Within r²SCAN, a NiRhB(31-1) slab (C2/m, no. 12) (spin-paired calculation) is found to have an E_surf of 2.12 J/m². Within r²SCAN, the (11-22) surface of Y5Ge3 (P63/mcm) is found to have an E_surf of 1.23 J/m².